Simulation summary

Sc2HfPt9 in P4/mmm | r²SCAN | mean Bader charge (Sc): 1.72 e | mean Bader charge (Hf): 2.00 e | mean Bader charge (Pt): -0.60 e
BiGaCrO5 in C2/c | r²SCAN+U | mean Bader charge (Bi): 2.05 e | mean Bader charge (Ga): 1.92 e | mean Bader charge (Cr): 2.06 e | mean Bader charge (O): -1.21 e
Na3Tl3AgCl8 in C2/m | r²SCAN+rVV10 | mean Bader charge (Na): 0.88 e | mean Bader charge (Tl): 0.73 e | mean Bader charge (Ag): 0.86 e | mean Bader charge (Cl): -0.71 e
MgGaAl6 in Amm2 | r²SCAN | mean Bader charge (Mg): 1.55 e | mean Bader charge (Ga): -1.00 e | mean Bader charge (Al): -0.09 e
In2SiF8 in C2/m | r²SCAN+rVV10 | mean Bader charge (In): 1.58 e | mean Bader charge (Si): 3.41 e | mean Bader charge (F): -0.82 e
TaV2Mn3 in P4/mmm | r²SCAN | mean Bader charge (Ta): 0.31 e | mean Bader charge (V): 0.58 e | mean Bader charge (Mn): -0.49 e
Cs4Au2HI in Cmcm | r²SCAN+rVV10 | mean Bader charge (Cs): 0.77 e | mean Bader charge (Au): -0.77 e | mean Bader charge (H): -0.74 e | mean Bader charge (I): -0.80 e
LiNiPaS3 in P2_1/m | r²SCAN | mean Bader charge (Li): 0.90 e | mean Bader charge (Ni): 0.25 e | mean Bader charge (Pa): 2.19 e | mean Bader charge (S): -1.11 e